Relaxed structures from a DFT study of Cl on C's site next to P on Si's site in SiC (P63mc); 4H polytype

They can include metastable forms, forms that only their symmetry keeps from distorting, and reference structures, such as a clean host or a free molecule. Many lattices were held, and may come from another functional. Learned potentials proposed many of the starting structures, and made any amorphous part.

A supercell with the defect (47 C, 1 Cl, 1 P and 47 Si atoms, charge +1, net moment 1 μB), relaxed in r2SCAN:
96
Lattice="9.2337 5.3311 0 -9.2337 5.3311 0 0 5.3311 10.0772" pbc="T T T"
Si 1.544 2.669 0.016
Si -6.119 5.32 0.007
Si 3.042 5.321 0.008
Si -3.07 5.354 0.014
Si -0.006 5.354 0.013
Si -4.645 7.974 0.002
Si -1.539 7.988 0.014
Si 1.569 7.976 0.002
Si 4.611 8 0.016
Si 5.895 5.177 0.117
Si 0.259 10.511 0.117
Si -1.537 3.178 0.189
C -1.54 2.652 1.937
C 1.537 2.663 1.894
C -6.153 5.33 1.891
C -3.094 5.343 1.897
C 0.014 5.344 1.896
C 3.074 5.328 1.891
C 6.137 5.319 1.919
C -4.632 7.998 1.882
C -1.539 7.994 1.89
C 1.552 7.998 1.882
C 4.618 7.994 1.893
C 0.018 10.65 1.919
Si 0.01 1.778 2.536
Si -4.617 4.444 2.526
Si 1.54 4.445 2.527
Si -1.54 4.464 2.508
Si -6.158 7.102 2.529
Si -3.096 7.114 2.514
Si 0.018 7.114 2.515
Si 3.079 7.102 2.528
Si 6.146 7.109 2.537
Si -1.538 9.761 2.529
Si 4.586 4.425 2.55
Si 1.57 9.756 2.551
C -1.538 4.42 4.386
C 1.541 4.438 4.406
C -6.16 7.105 4.419
C -3.106 7.126 4.383
C 0.029 7.126 4.385
C 3.082 7.105 4.418
C 6.153 7.102 4.42
C -4.625 9.771 4.428
C -1.538 9.778 4.401
C 1.548 9.772 4.43
C 4.615 9.768 4.404
C 0.004 12.433 4.421
Si -3.061 5.344 4.993
Si -0.017 5.344 4.994
Si 3.067 5.332 5.038
Si -7.697 8.001 5.035
Si -4.625 7.994 5.033
Si -1.539 7.974 4.997
Si 1.547 7.995 5.033
Si 4.619 8.001 5.035
Si 7.695 7.997 5.024
Si -3.077 10.657 5.036
Si -0.001 10.657 5.036
Si 3.088 10.663 5.038
P -1.542 6.224 6.732
C 0.019 5.323 6.914
C -4.617 7.993 6.929
C -1.539 8.024 6.915
C 1.537 7.993 6.929
C 4.619 8.003 6.927
C -6.164 10.662 6.929
C -3.075 10.657 6.924
C -0.003 10.657 6.924
C 3.084 10.662 6.928
C 6.134 10.652 6.912
C -1.539 13.335 6.926
C 1.535 13.335 6.928
Si -4.617 11.552 7.549
Si 1.537 11.552 7.55
Si 1.54 6.225 7.556
Si -6.157 8.887 7.555
Si -3.088 8.886 7.556
Si 0.009 8.887 7.557
Si 3.077 8.887 7.556
Si 6.156 8.882 7.553
Si -1.54 11.553 7.552
Si 4.612 11.556 7.555
Si -0.003 14.215 7.553
C -3.121 8.903 9.44
C 0.045 8.906 9.44
C -4.616 11.555 9.445
C -1.539 11.57 9.442
C 1.537 11.557 9.446
Cl -1.541 6.22 9.462
C 1.56 6.222 9.458
C -6.149 8.885 9.451
C 3.07 8.884 9.451
C 6.145 8.861 9.456
C 4.595 11.554 9.458
C 0.01 14.195 9.456

A supercell with the defect (47 C, 1 Cl, 1 P and 47 Si atoms, charge +1, net moment 1 μB), relaxed in HSE06:
96
Lattice="9.2337 5.3311 0 -9.2337 5.3311 0 0 5.3311 10.0772" pbc="T T T"
Si 1.544 2.67 0.016
Si -6.121 5.32 0.006
Si 3.043 5.321 0.007
Si -3.075 5.357 0.012
Si -0.001 5.357 0.011
Si -4.645 7.975 0.002
Si -1.539 7.987 0.014
Si 1.57 7.977 0.002
Si 4.611 8.001 0.016
Si 5.89 5.172 0.12
Si 0.263 10.508 0.12
Si -1.536 3.161 0.183
C -1.54 2.656 1.936
C 1.537 2.663 1.894
C -6.153 5.33 1.891
C -3.092 5.342 1.896
C 0.012 5.342 1.895
C 3.074 5.329 1.891
C 6.137 5.32 1.921
C -4.631 7.998 1.882
C -1.539 7.994 1.89
C 1.552 7.998 1.882
C 4.618 7.994 1.893
C 0.018 10.65 1.92
Si 0.01 1.778 2.536
Si -4.617 4.444 2.525
Si 1.54 4.445 2.525
Si -1.54 4.464 2.515
Si -6.157 7.102 2.529
Si -3.095 7.113 2.514
Si 0.018 7.114 2.515
Si 3.079 7.102 2.528
Si 6.146 7.109 2.537
Si -1.538 9.762 2.528
Si 4.586 4.425 2.55
Si 1.57 9.757 2.551
C -1.538 4.421 4.391
C 1.542 4.438 4.404
C -6.16 7.104 4.419
C -3.105 7.125 4.384
C 0.028 7.125 4.387
C 3.082 7.105 4.418
C 6.153 7.102 4.421
C -4.625 9.771 4.429
C -1.538 9.779 4.401
C 1.548 9.772 4.43
C 4.614 9.768 4.403
C 0.003 12.434 4.421
Si -3.064 5.343 4.993
Si -0.013 5.343 4.994
Si 3.067 5.331 5.038
Si -7.697 8.001 5.035
Si -4.625 7.995 5.033
Si -1.539 7.978 4.996
Si 1.547 7.995 5.034
Si 4.618 8.001 5.034
Si 7.695 7.996 5.025
Si -3.077 10.657 5.035
Si -0.001 10.657 5.035
Si 3.088 10.662 5.038
P -1.542 6.225 6.733
C 0.018 5.324 6.914
C -4.616 7.994 6.929
C -1.538 8.023 6.915
C 1.537 7.993 6.929
C 4.619 8.003 6.926
C -6.164 10.662 6.928
C -3.076 10.657 6.924
C -0.003 10.657 6.925
C 3.084 10.663 6.928
C 6.136 10.653 6.913
C -1.539 13.334 6.926
C 1.536 13.335 6.927
Si -4.618 11.552 7.549
Si 1.538 11.553 7.549
Si 1.54 6.225 7.555
Si -6.157 8.887 7.555
Si -3.088 8.887 7.555
Si 0.008 8.888 7.556
Si 3.077 8.888 7.555
Si 6.156 8.882 7.553
Si -1.54 11.553 7.552
Si 4.613 11.556 7.555
Si -0.003 14.215 7.553
C -3.118 8.905 9.443
C 0.043 8.908 9.442
C -4.618 11.556 9.444
C -1.539 11.567 9.444
C 1.539 11.558 9.446
Cl -1.541 6.215 9.465
C 1.559 6.223 9.457
C -6.149 8.886 9.45
C 3.07 8.885 9.45
C 6.145 8.859 9.455
C 4.595 11.555 9.457
C 0.01 14.193 9.455

A supercell with the defect (47 C, 1 Cl, 1 P and 47 Si atoms, charge +1, net moment 1 μB), relaxed in PBEsol:
96
Lattice="9.2337 5.3311 0 -9.2337 5.3311 0 0 5.3311 10.0772" pbc="T T T"
Si 1.548 2.673 0.018
Si 4.59 2.651 0.004
Si -6.126 5.32 0.009
Si 3.049 5.323 0.011
Si -3.083 5.364 0.008
Si 0.007 5.363 0.007
Si -1.539 7.988 0.016
Si 1.57 7.983 0.004
Si 4.608 8.004 0.018
Si -1.535 3.032 0.134
Si 5.842 5.147 0.14
Si 0.301 10.491 0.136
C -1.54 2.668 1.921
C 1.539 2.665 1.896
C -6.152 5.334 1.892
C -3.084 5.338 1.89
C 0.004 5.339 1.89
C 3.071 5.333 1.894
C 6.142 5.327 1.93
C -4.63 7.997 1.884
C -1.54 7.997 1.892
C 1.549 7.997 1.883
C 4.616 7.996 1.895
C 0.014 10.657 1.929
Si 0.01 1.78 2.536
Si -4.617 4.446 2.523
Si 1.54 4.447 2.524
Si 4.586 4.428 2.545
Si -1.54 4.467 2.525
Si -6.154 7.103 2.532
Si -3.094 7.114 2.512
Si 0.016 7.115 2.515
Si 3.076 7.103 2.529
Si 6.146 7.113 2.538
Si -1.537 9.769 2.529
Si 1.569 9.759 2.547
C -1.538 4.42 4.395
C 1.542 4.439 4.404
C -6.16 7.106 4.421
C -3.104 7.124 4.385
C 0.027 7.124 4.388
C 3.082 7.106 4.419
C 6.154 7.104 4.421
C -4.625 9.772 4.427
C -1.537 9.779 4.403
C 1.548 9.772 4.429
C 4.614 9.769 4.402
C 0.003 12.436 4.42
Si -3.069 5.343 4.993
Si -0.009 5.343 4.995
Si 3.069 5.333 5.037
Si -7.697 8.002 5.035
Si -4.624 7.996 5.033
Si -1.539 7.98 4.994
Si 1.546 7.996 5.034
Si 4.618 8.002 5.034
Si 7.695 7.994 5.029
Si -3.078 10.658 5.034
Si 0.001 10.658 5.034
Si 3.088 10.664 5.037
P -1.542 6.224 6.738
C 0.017 5.325 6.918
C -4.615 7.996 6.93
C -1.538 8.021 6.918
C 1.536 7.996 6.93
C 4.619 8.005 6.926
C -6.165 10.664 6.927
C -3.076 10.659 6.924
C -0.003 10.659 6.924
C 3.085 10.664 6.927
C 6.136 10.654 6.916
C -1.539 13.333 6.927
C 1.536 13.337 6.927
Si -4.62 11.554 7.547
Si 1.538 11.555 7.548
Si 1.541 6.227 7.556
Si -6.157 8.889 7.554
Si -3.087 8.89 7.555
Si 0.008 8.891 7.555
Si 3.077 8.89 7.555
Si 6.156 8.881 7.554
Si -1.54 11.552 7.554
Si 4.612 11.559 7.557
Si -0.003 14.216 7.554
Cl -1.543 6.223 9.449
C -6.148 8.887 9.448
C 3.069 8.888 9.448
C 6.152 8.852 9.45
C -4.62 11.556 9.444
C -1.539 11.559 9.449
C 1.538 11.558 9.444
C 1.567 6.233 9.453
C -3.106 8.906 9.451
C 0.032 8.91 9.45
C 4.589 11.567 9.454
C 0.004 14.191 9.452

A supercell with the defect (47 C, 1 Cl, 1 P and 47 Si atoms, charge +1, net moment 1 μB), relaxed in RPBE:
96
Lattice="9.2337 5.3311 0 -9.2337 5.3311 0 0 5.3311 10.0772" pbc="T T T"
Si 1.548 2.673 0.018
Si 4.59 2.652 0.004
Si -6.126 5.32 0.009
Si 3.049 5.322 0.011
Si -3.083 5.363 0.008
Si 0.006 5.363 0.007
Si -1.539 7.988 0.015
Si 1.569 7.983 0.004
Si 4.608 8.004 0.018
Si -1.536 3.04 0.137
Si 5.837 5.145 0.142
Si 0.302 10.491 0.136
C -1.54 2.666 1.922
C 1.539 2.665 1.896
C -6.151 5.333 1.892
C -3.085 5.339 1.89
C 0.005 5.339 1.89
C 3.071 5.333 1.894
C 6.143 5.327 1.931
C -4.63 7.997 1.884
C -1.539 7.997 1.892
C 1.55 7.997 1.883
C 4.616 7.996 1.895
C 0.014 10.657 1.929
Si 0.01 1.78 2.536
Si -4.617 4.446 2.524
Si 1.54 4.447 2.525
Si 4.586 4.428 2.544
Si -1.54 4.467 2.523
Si -6.154 7.103 2.532
Si -3.094 7.114 2.512
Si 0.016 7.115 2.515
Si 3.077 7.103 2.529
Si 6.146 7.112 2.539
Si -1.537 9.768 2.53
Si 1.569 9.759 2.546
C -1.538 4.419 4.393
C 1.541 4.439 4.404
C -6.161 7.106 4.42
C -3.105 7.125 4.383
C 0.028 7.125 4.386
C 3.083 7.106 4.419
C 6.154 7.104 4.421
C -4.625 9.772 4.427
C -1.537 9.778 4.404
C 1.549 9.772 4.429
C 4.615 9.769 4.402
C 0.002 12.435 4.42
Si -3.067 5.344 4.994
Si -0.011 5.343 4.995
Si 3.069 5.333 5.037
Si -7.697 8.002 5.035
Si -4.625 7.997 5.032
Si -1.539 7.978 4.995
Si 1.547 7.997 5.033
Si 4.619 8.002 5.034
Si 7.695 7.993 5.028
Si -3.078 10.657 5.034
Si 0.001 10.657 5.034
Si 3.088 10.664 5.037
P -1.542 6.224 6.735
C 0.021 5.323 6.919
C -4.615 7.996 6.93
C -1.538 8.026 6.919
C 1.536 7.995 6.93
C 4.619 8.004 6.926
C -6.164 10.664 6.927
C -3.076 10.66 6.924
C -0.003 10.659 6.924
C 3.084 10.664 6.927
C 6.133 10.652 6.917
C -1.539 13.334 6.926
C 1.536 13.336 6.927
Si -4.619 11.554 7.548
Si 1.539 11.555 7.548
Si 1.542 6.227 7.556
Si -6.157 8.889 7.554
Si -3.087 8.891 7.555
Si 0.009 8.892 7.555
Si 3.077 8.889 7.555
Si 6.156 8.881 7.554
Si -1.54 11.552 7.553
Si 4.611 11.559 7.556
Si -0.003 14.214 7.554
C -6.148 8.887 9.447
C -3.108 8.906 9.45
C 0.033 8.909 9.449
C 3.069 8.887 9.448
C 6.152 8.852 9.449
C -4.62 11.556 9.444
C -1.539 11.56 9.448
C 1.539 11.557 9.445
Cl -1.543 6.222 9.455
C 1.566 6.234 9.453
C 4.588 11.568 9.453
C 0.004 14.19 9.451
